Computed values

With hybrid DFT (HSE06), we obtain for a neutral vacancy on the As sublattice (V_{As}) in ZnMnAsO [P4/nmm] (32-site supercell) a near-Fermi-level density of states (DOS, window half-width ≈ 0.4 eV) of 0.147 states/eV per atom, an electron spin polarization in an energy window around EF of 39.71 % and a largest atomic spin magnetic moment of 4.302 Bohr magnetons.

Calculations on substitutional N on the C site (N_{C}) (next to 3 Nb and 3 Zr) in ZrNb₃Al₂C₂ [P3m1] (1/8 substitution) with DFT (r2SCAN) yield a near-Fermi-level density of states (DOS, window half-width ≈ 0.4 eV) of 0.354 states/eV per atom.